First-principles data

Compound; Symmetry; Case; Method; Remark; ¹⁷⁷Hf A-tensor eigenvalue of smallest magnitude [MHz]; Intermediate-magnitude principal value of the ¹⁷⁷Hf hyperfine tensor [MHz]; Largest-magnitude principal value of the ¹⁷⁷Hf hyperfine tensor [MHz]
HfO2; Pca21; Ti on Hf's site next to a vacancy of O, charge -2, spin 1, on the O site with 4 Hf at a mean 2.18 Å, about C1 symmetry, nucleus: Hf with 7 O at 2.05 to 2.23 Å, 3.5 Å from the atom with the most spin; DFT-HSE06; "hardly checked against measurements for such a metal; the electron may be partly the host's own; the isotropic part lacks core polarization"; 4.70; 5.04; 5.30